Simulation summary

| compound | space group | system | method | remark | result |
|---|---|---|---|---|---|
| NaSeBr4 | P-1 | - | r2SCAN+rVV10 shifted to the HSE06 gap | - | α_dir(589 nm) 8.8 per μm |
| Ba₄Ti₃O₁₀ | Fmm2 | Baᵢ, at the chemical potential limit most favorable to the defect | r2SCAN with HSE06 band edges | further charges may be stable | defect formation energy at mid-gap 2.49 eV |
| PtIrS₄ | C2/m | 193Ir Mössbauer parameters | r2SCAN+rVV10 | - | quadrupolar splitting for Ir 1.99 mm/s; electric field gradient Vzz at Ir 12.8 ×10²¹ V/m²; electric field gradient asymmetry η at the iridium nucleus 0.11 |
| RhPt₂Cu | R-3m | - | r²SCAN | - | TC 172 K; T_MFA 233 K; Curie-Weiss temperature θCW 233 K; magnon energy bandwidth 194 meV |
| Ba₃AsN | C2/m | - | r2SCAN + SOC | - | intrinsic thermopower along the third most conductive direction at 600 K -5 μV K⁻¹ |
| SrMgP3O2N5 | P21/c | O on N's site, site 4e at 0.32 0.02 0.7, in the growth that favours it most | r2SCAN with HSE06 band edges | - | defect formation energy at mid-gap 1.37 eV |
| luzonite-type InGa₃P₄ | P-43m | neutral v_Ga, in the gallium-rich limit | r²SCAN | ends as P on Ga's site beside a vacancy of P | E_f 4.1 eV |
| Ca₅Si₂Bi₂ | Cmce | - | r2SCAN+rVV10 | - | maximum ρλ over the transport axes 201 ×10⁻¹⁶ Ω m² |
| V₁₂GaSn₃ | Pmmm | - | r2SCAN + SOC | - | anisotropy constant K 0.043 MJ/m³; MAE 0.0054 meV per magnetic atom |
| Nb₂Fe₃Pt₄ | C2/m | - | r2SCAN + SOC | - | anisotropy constant K 1.00 MJ/m³; MAE 0.28 meV per magnetic atom; μ₀H_a 3.5 T; κ (magnetic hardness) 1.55; theoretical limit of the magnetic energy product (BH)_max 103 kJ/m³ |
| K₃TiV₂O₈ | C2/m | - | r2SCAN+U shifted to the HSE06 gap | - | calculated optical absorption onset relative to Eg 0.35 eV; absorption threshold for vertical transitions at α = 10 μm⁻¹ 2.10 eV; α_dir(589 nm) 12 per μm; ideal solar cell efficiency for a 0.5 μm thick absorber with direct absorption only 20.8 % |
| CrNi₆Rh₂ | C2/m | - | r2SCAN + SOC | - | anisotropy constant K 0.22 MJ/m³; MAE 0.020 meV per magnetic atom; μ₀H_a 1.9 T |